First-principles data

When ScBiO$_{2}$Te (space group #107) (-3% equibiaxial strain in (110), other strain components zero) is calculated with PET-OMAD-S (machine-learned potential), the frequency of the lowest Γ-point optical mode (negative values denote imaginary frequencies) is 83.48 1/cm. We ran DFT-PBE on Sr$_{2}$ScNbO$_{6}$ (space group #123) and found that its frequency of the lowest Γ-point optical mode (negative values denote imaginary frequencies) is -180.8 1/cm. When ordered Sn$_{0.125}$Ge$_{0.125}$Si$_{0.75}$ (space group #111) (under 2 GPa) is calculated with DFT (r2SCAN), the frequency of the lowest Γ-point optical mode (negative values denote imaginary frequencies) is 84.78 1/cm. We ran PET-OMat-S (machine-learned potential) on wurtzite CuCl (biaxially strained by -1.5% in the (0001) plane) and found that its frequency of the lowest Γ-point optical mode (negative values denote imaginary frequencies) is 30.68 1/cm.